DFT results

Mg2ZnNiO4 [#65] by RPA@r²SCAN (remark: not the ground state) → energy of mixing from Mg3NiO4 and Zn3NiO4 in the Cmmm structure 2.487 meV/atom